First-principles data

1. pyrite-type FeTe2 (Pa-3, #205), (001) facet, 15.4 Å thick film: r2SCAN electron affinity χ 4.5 eV
2. Co2Pt (C2/m, #12), (100) facet, 15.4 Å thick film: HSEsol (remark: doubtful: it includes the strain energy of another functional's geometry) surface formation energy 2.0 J m⁻²
3. AgVF6 (C2/m, #12), (100) facet, 3.9 Å thick film: MS1 ionization potential 7.4 eV
4. Ti4RuNi3Si4 (Pm, #6), neutral Ru_Ti (site 1 of 4), 24-atom simulation cell, with respect to the elemental phases: r²SCAN+SOC formation enthalpy 0.9 eV
5. ScZrSnC (P-3m1), Nb substituting for Sc, 1 in 8: PET-OMAD-S (machine-learned potential) substitutional energy 0.0 eV
6. ErSnGe (Cmcm, #63), (001) facet, 4.0 Å thick film: PBEsol electron work function 3.7 eV
7. SrPdAgGe2 (I-4m2), In substituting for Pd, 1 in 5: HSE06 substitutional energy 0.7 eV
8. Ta2W3Mo4 (P-3m1, #164): PBEsol density of states N(E) averaged over approximately EF ± 0.4 eV 0.424 states/eV per atom
9. CeAgAs2 (P4/nmm, #129): HSE06 (remark: doubtful: it includes the strain energy of another functional's geometry) formation enthalpy -1.1 eV per atom
10. Fr2Na3Br5 (C2/m, #12): PBEsol formation enthalpy -1.7 eV per atom
11. MgCd2Te3 (P3m1, #156), neutral V_Mg (site 1 of 2), 36-atom simulation cell: HSE06 calculated maximum bandgap in the neighbourhood of the Fermi energy 1.622 eV, calculated energy of the lowest unoccupied state relative to the highest occupied state 0.000 eV
12. DyTi2In3Ga (Fmm2): PBEsol cell volume per atom 20 Å³ per atom